First-principles data

compound & symmetry & case & functional & remark & net spin moment [μB/atom] & measured \\
\hline
orthorhombic Sr$_{2}$BiNiO$_{5}$ & Ima2 & - & PBE+U & - & 0.00 & - \\
LaGd3S6 & P3m1 & - & r2SCAN+rVV10 & - & 2.10 & - \\
C15 TaCo2 & Fd-3m & - & r2SCAN meta-GGA & - & 1.03 & - \\
tetragonal MnCoNi$_{6}$ & P4/mmm & ε_[001] = -1.5%, uniaxial & optB86b-vdW & - & 1.11 & - \\
ScFeAl2O6 & P-3m1 & - & DFT (PBE) & not the ground state & 0.50 & - \\
tetragonal Sr$_{2}$RuNbO$_{6}$ & I4/m & (001) biaxial strain, ε$_{∥}$ = +2.25%, ε$_{⊥}$ = 0 & DFT (PBE) & - & 0.10 & - \\
Mn3O4 & F-43m & - & DFT-LDA & - & 1.10 & Mn3O4 (body-centred tetragonal, I41/amd): saturation moment per atom = 0.264 μB \\
monoclinic Mn$_{3}$SiO$_{5}$ & C2/m & - & r2SCAN meta-GGA & - & 0.00 & - \\
rhombohedral CdMn$_{3}$Te$_{4}$ & R3m & (0001) in-plane biaxial strain of +2.4% & DFT (PBE) & - & 1.88 & - \\
CrTaSe$_{4}$ & - & two-dimensional (2D) nanosheet, ε$_{xx}$ = +1.6%, other strain components zero, x ∥ shortest lattice vector & DFT (PBEsol) & - & 0.43 & - \\
rhombohedral CoZnTe$_{2}$ & R3m & - & DFT-LDA & - & 0.25 & - \\
orthorhombic cobalt monosilicide & Pmmn & - & DFT (PBE) & - & 0.20 & - \\
cubic tripotassium hexachloromolybdate & Fm$\bar{3}$m & - & SCAN & - & 0.30 & - \\
NiIBr & - & two-dimensional (2D) nanosheet, under an in-plane biaxial strain of +1% & HSEsol & - & 0.67 & - \\
Pb2RuTaO6 & Pmm2 & - & r2SCAN+rVV10 & - & 0.10 & - \\
cubic ZnCdNi$_{4}$O$_{8}$ & F$\bar{4}$3m & - & DFT (PBEsol) & - & 0.28 & - \\